Simulation summary

a short-circuited Pt(111)/wurtzite Al0.67Sc0.33N(0001)/Pt(111) capacitor (8 cation planes, zigzag-chain ordering, coherently strained fcc Pt, abrupt single-domain, Ru-substituted first electrode plane at the top interface, P away from the top interface) was studied in PBEsol on r²SCAN+rVV10 geometries (remark: the same calculation in HSE06 missed its lab check; an electrode reconstructed), where its electron barrier height for polarization directed away from the interface equals 1.31 eV, its electron Schottky barrier height with polarization pointing toward the interface equals 1.91 eV, its EF − EV at the interface that the polarisation points away from equals 1.56 eV and its hole SBH at the interface on the head side of the polarization vector equals 0.97 eV. a polar Pca2_1 Hf0.5Zr0.5O2(001) slab between the (110) faces of two molybdenum electrodes shorted together (8 cation monolayers, chemically ordered alloy, epitaxially strained bcc Mo, ideal abrupt monodomain, nonpolar reference cubic fluorite, Al substituted for the electrode metal in the plane next to the film at the top interface, P pointing toward the bottom, away from the top interface) was studied in LDA on r²SCAN+rVV10 geometries (remark: the same calculation in HSE06 missed its lab check; an electrode reconstructed), where its electron barrier height for polarization directed away from the interface equals 0.96 eV, its electron Schottky barrier height with polarization pointing toward the interface equals 1.18 eV, its EF − EV at the interface that the polarisation points away from equals 3.02 eV and its hole SBH at the interface on the head side of the polarization vector equals 2.81 eV. Within LDA on r²SCAN+rVV10 geometries, (001)-oriented polar orthorhombic Hf0.5Zr0.5O2 (space group Pca2_1) between short-circuited titanium-terminated TiN(111) electrodes (8 cation planes thick, ordered alloy, rock-salt TiN strained to fit the film, abrupt single-domain model, polarization counted from cubic fluorite, with W in place of all the outermost cations and 1 O added for each outermost cation at its top interface, polarized toward the top interface) (remark: the same calculation in HSE06 missed its lab check; sensitive to spin) is found to have an electron barrier height for polarization directed away from the interface of 0.85 eV, an electron Schottky barrier height with polarization pointing toward the interface of 2.00 eV, an EF − EV at the interface that the polarisation points away from of 3.20 eV and a hole SBH at the interface on the head side of the polarization vector of 2.05 eV.